First-principles data

formula	symmetry	system	theory	result
Sc3V6C8	R-3	-	r2SCAN	density 4.92 g/cm³; energy above competing phases -23 meV/atom; cohesive energy 6.62 eV/atom; states at Fermi level 0.17 per eV per atom
triclinic La6SnTe7	P-1	-	r2SCAN+rVV10	density 5.57 g/cm³; energy above competing phases 98 meV/atom; cohesive energy 5.00 eV/atom
Rb3TaSe4	Pmn21	-	r2SCAN+rVV10	density 4.26 g/cm³; energy above competing phases 43 meV/atom; cohesive energy 4.01 eV/atom
Ag3SbO4	P4122	-	r2SCAN	density 7.58 g/cm³; energy above competing phases 6 meV/atom; cohesive energy 3.59 eV/atom
Y(BF4)3	P63/m	-	r2SCAN	density 3.03 g/cm³; energy above competing phases -46 meV/atom; cohesive energy 5.49 eV/atom
orthorhombic TiCoSi	Pnma	-	r2SCAN	density 5.80 g/cm³; energy above competing phases -39 meV/atom; cohesive energy 5.46 eV/atom; states at Fermi level 0.45 per eV per atom
trigonal Ba2Sr4NiCoFeMo3O18	P3	-	r2SCAN	density 6.09 g/cm³; energy above competing phases 16 meV/atom; cohesive energy 5.65 eV/atom; states at Fermi level 0.12 per eV per atom
rhombohedral ScTa2C3	R3m	-	r2SCAN	density 10.48 g/cm³; energy above competing phases 189 meV/atom; cohesive energy 7.78 eV/atom; states at Fermi level 0.39 per eV per atom
Au4Ti11N8	R-3m	-	r2SCAN	density 8.68 g/cm³; energy above competing phases 36 meV/atom; cohesive energy 5.97 eV/atom; states at Fermi level 0.53 per eV per atom
tetragonal Rb2Sr2GeNb2O10	I4mm	-	r2SCAN	density 5.28 g/cm³; energy above competing phases 85 meV/atom; cohesive energy 5.63 eV/atom
rhombohedral Y5Cu2O4(OH)2Se2S2	R-3m	-	r2SCAN+D4	density 4.93 g/cm³; energy above competing phases 99 meV/atom; states at Fermi level 0.22 per eV per atom
orthorhombic TiNbNi6	Pmm2	-	r2SCAN	density 8.71 g/cm³; energy above competing phases 30 meV/atom; cohesive energy 5.20 eV/atom; states at Fermi level 0.63 per eV per atom
GeSi2N4	Fd-3m	-	r2SCAN	density 5.00 g/cm³; energy above competing phases 99 meV/atom; cohesive energy 5.42 eV/atom
monoclinic Cs6RhPd23Te12	Cm	-	r2SCAN	density 7.63 g/cm³; energy above competing phases 37 meV/atom; cohesive energy 3.60 eV/atom; states at Fermi level 0.47 per eV per atom
monoclinic Mo3Ge6H	C2	spin polarization neglected	r2SCAN	density 8.53 g/cm³; cohesive energy 4.14 eV/atom; states at Fermi level 0.432 per eV per atom
monoclinic Na3MgAlSnO6	C2	-	r2SCAN	density 4.35 g/cm³; energy above competing phases 27 meV/atom; cohesive energy 4.77 eV/atom